Formula  Space group  Method  Remark  Result
Ca2CuGeSi2  Fmmm, No. 69  r²SCAN  -  reflectance (450 nm) 47 %; reflectance (550 nm) 43 %; reflectance (633 nm) 41 %; reflectance (650 nm) 40 %
Ba5H4S2  R-3m, No. 166  r2SCAN+rVV10  -  states at the Fermi level 0.36 per eV per atom
Rb4Sr2TiAs4  Cc, No. 9  r2SCAN+rVV10  -  computed band gap 1.25 eV
Sr2IrCuN  P4/mmm, No. 123  r²SCAN  metallic, and in good metals electrons carry most of the heat  bulk over shear modulus 1.90; longitudinal sound speed 4.34 km/s; transverse sound speed 2.41 km/s; mean sound speed 2.68 km/s; Debye temperature 287 K; minimum lattice thermal conductivity 0.65 W/(m K)